Calculated properties

Formula	Symmetry	Method	V/N [A^3/atom]
Zr3CoZn	I4mm	r2SCAN	18.7
orthorhombic Al₄Fe₅Gd	No. 47	r2SCAN	14.4